Relaxed structures from a DFT study of the reaction Ru(C2H5)Cp(CO)2* → Ru(CH3CH)Cp(CO)2* + H* on Ru(10-15) precovered with 8.9 O per nm²

They can include metastable forms and reference structures, such as a clean host or a free molecule. Learned potentials proposed many of the starting structures, and made any amorphous part.

A slab (O15Ru100), relaxed in rev-vdW-DF2 with the first 50 atoms held:
115
Lattice="14.2115 0 0 -6.4626 11.9131 0 0 0 25" pbc="T T F"
Ru 7.378 0.919 6
Ru 6.086 3.301 6
Ru 4.793 5.684 6
Ru 3.501 8.067 6
Ru 2.208 10.449 6
Ru 0.273 0.148 6.134
Ru -1.02 2.53 6.134
Ru -2.312 4.913 6.134
Ru -3.605 7.296 6.134
Ru -4.897 9.678 6.134
Ru 4.793 1.058 6.803
Ru 3.501 3.441 6.803
Ru 2.208 5.824 6.803
Ru 0.916 8.206 6.803
Ru -0.377 10.589 6.803
Ru 11.899 0.287 6.937
Ru 10.607 2.67 6.937
Ru 9.314 5.053 6.937
Ru 8.022 7.435 6.937
Ru 6.729 9.818 6.937
Ru 2.208 1.198 7.607
Ru 0.916 3.581 7.607
Ru -0.377 5.963 7.607
Ru -1.669 8.346 7.607
Ru -2.962 10.729 7.607
Ru 9.314 0.427 7.741
Ru 8.022 2.81 7.741
Ru 6.729 5.192 7.741
Ru 5.437 7.575 7.741
Ru 4.144 9.957 7.741
Ru -0.377 1.338 8.411
Ru -1.669 3.72 8.411
Ru -2.962 6.103 8.411
Ru -4.254 8.485 8.411
Ru -5.547 10.868 8.411
Ru 6.729 0.567 8.544
Ru 5.437 2.949 8.544
Ru 4.144 5.332 8.544
Ru 2.852 7.714 8.544
Ru 1.559 10.097 8.544
Ru 11.25 1.477 9.214
Ru 9.957 3.86 9.214
Ru 8.665 6.242 9.214
Ru 7.372 8.625 9.214
Ru 6.08 11.008 9.214
Ru 4.144 0.706 9.348
Ru 2.852 3.089 9.348
Ru 1.559 5.471 9.348
Ru 0.267 7.854 9.348
Ru -1.026 10.237 9.348
Ru 8.677 1.62 9.99
Ru 7.373 4.006 10.007
Ru 6.093 6.389 10.031
Ru 4.785 8.765 10.036
Ru 3.48 11.133 10.015
Ru 1.547 0.847 10.117
Ru 0.289 3.225 10.149
Ru -1.027 5.631 10.134
Ru -2.325 7.975 10.116
Ru -3.603 10.377 10.135
Ru 6.043 1.754 10.789
Ru 4.765 4.122 10.797
Ru 3.481 6.516 10.801
Ru 2.183 8.911 10.797
Ru 0.904 11.257 10.784
Ru 13.157 0.974 10.896
Ru 11.868 3.361 10.914
Ru 10.576 5.731 10.901
Ru 9.299 8.118 10.943
Ru 7.98 10.525 10.946
Ru 2.192 4.264 11.593
Ru -0.37 9.066 11.647
Ru -1.676 11.443 11.607
Ru 10.596 1.131 11.708
Ru 3.519 1.933 11.653
Ru 0.873 6.627 11.662
Ru 5.52 10.732 11.74
Ru 9.311 3.454 11.798
Ru 8.07 5.897 11.812
Ru 6.739 8.28 11.808
Ru -0.413 4.385 12.305
Ru 8.016 1.343 12.44
Ru 0.802 2.035 12.447
Ru -3.043 9.247 12.372
Ru -4.253 11.438 12.381
Ru -1.748 6.716 12.463
Ru 6.786 3.7 12.578
Ru 5.529 6.05 12.591
Ru 4.197 8.248 12.624
Ru 2.741 10.99 12.644
Ru 12.448 2.221 13.121
Ru 11.272 4.476 13.134
O 2.463 1.277 13.248
Ru 9.911 7.04 13.248
Ru 2.836 6.213 13.323
O -1.423 8.533 13.28
Ru 8.718 9.325 13.306
O 4.424 10.147 13.274
Ru 0.334 11.114 13.338
Ru 7.427 11.591 13.272
Ru 5.485 1.467 13.363
Ru 4.195 3.85 13.376
Ru 1.67 8.515 13.384
O 8.414 2.94 13.568
O 7.14 5.393 13.56
O 5.864 7.794 13.581
O 0.904 6.757 13.707
O -0.252 1.515 14.116
O -2.713 6.12 14.146
O 1.9 10.124 14.335
O 3.129 4.901 14.609
O 7.779 10.426 14.648
O 6.093 0.21 14.732
O 4.567 2.521 14.674
O 9.169 7.988 14.656
